DFT results

CaScAgAu (F-43m) by DFT-r2SCAN -> permittivity at 633 nm (ε1) -5.5, permittivity at 633 nm (ε2) 7.8
K$_{2}$ThGe$_{2}$O$_{6}$ (C2/m) by DFT-r2SCAN -> field gradient Vzz (K) -0.87 ×10²¹ V/m², field gradient's asymmetry (K) 0.37, quadrupole coupling size (K) 1.27 MHz, highest NQR line (K) 0.650 MHz, field gradient Vzz (Th) -8.34 ×10²¹ V/m², field gradient's asymmetry (Th) 0.53